{"formula": "RuPd2NiGe2", "sg": "No. 115", "xc": "SevenNet-l3i5 (machine-learned potential)", "remark": "without LO-TO splitting", "highest-frequency Γ mode without LO–TO splitting [cm-1]": 252}
{"formula": "Zr2Co2Ag", "sg": "No. 71", "case": "keeping the Zr2Co2Cu lattice", "xc": "HSE", "lowest zone-centre optic mode frequency (negative when imaginary) [cm-1]": 126.4}
{"formula": "ZnGeN2", "sg": "I-42d", "xc": "GGA-PBEsol", "bulk modulus B [GPa]": 183}
{"formula": "S", "sg": "P3221", "case": "+0.75% uniaxial strain along [0001]", "xc": "DSH", "computed Eg (direct) [eV]": 4.275}
{"formula": "MgCd6O7", "sg": "No. 44", "xc": "r²SCAN", "ΔEf [eV per atom]": -1.4}
{"formula": "Cu3O", "sg": "No. 182", "xc": "HSE", "ΔEf [eV per atom]": -0.1}
{"formula": "Mg3Co4Si4", "sg": "No. 217", "xc": "MS-B86bl", "ΔEf [eV per atom]": -0.3}
{"formula": "aluminium nitride", "sg": "No. 160", "xc": "PBE0+SOC", "computed band gap [eV]": 5.8, "experiment": "AlN (phase not stated): band gap = 6.2 eV (extrapolated to 0 K, Varshni fit)"}
{"formula": "C4SiGe3", "sg": "R3m", "xc": "HSE", "average DOS within approximately ±0.2 eV of the Fermi level [states/eV per atom]": 0.128}
{"formula": "In5AlAs6", "sg": "No. 25", "xc": "PET-OMAD-S (machine-learned potential)", "arithmetic mean of the Voigt and Reuss shear moduli [GPa]": 26.18, "Young's modulus (Voigt–Reuss–Hill average) [GPa]": 67.84, "VRH Poisson's ratio": 0.295, "empirically estimated Vickers hardness [GPa]": 3.954, "polycrystalline longitudinal sound velocity [km s⁻¹]": 4.114, "transverse acoustic velocity vT in polycrystalline form [km s⁻¹]": 2.217}
{"formula": "W3Ru", "sg": "No. 71", "case": "keeping the V3Ru lattice", "xc": "DFT-LDA", "average DOS within approximately ±0.2 eV of the Fermi level [states/eV per atom]": 0.718, "avg. Fermi velocity vF [10⁵ m/s]": 5.241}
{"formula": "Rh2Cu3", "sg": "No. 139", "xc": "GGA-PBEsol", "lowest zone-centre optic mode frequency (negative when imaginary) [cm-1]": 96.78}
{"formula": "TaSbO", "sg": "No. 14", "xc": "r²SCAN", "average DOS within approximately ±0.4 eV of the Fermi level [states/eV per atom]": 0.374}
{"formula": "Zn2AlGaP2O2", "sg": "No. 7", "xc": "AK13", "hole eff. mass (directional harmonic avg.) [m0]": 1.172}
{"formula": "NbAu4", "sg": "I4/m", "case": "-2.4% uniaxial strain along [001]", "xc": "GGA-PBEsol", "remark": "without LO-TO splitting", "highest-frequency Γ mode without LO–TO splitting [cm-1]": 167}
{"formula": "VMn2", "sg": "No. 12", "xc": "r²SCAN+rVV10", "remark": "doubtful", "average DOS within approximately ±0.2 eV of the Fermi level [states/eV per atom]": 0.553, "spin polarization near the Fermi level [%]": -16.51, "largest single-site spin moment (m_max) [Bohr magnetons]": 3.436}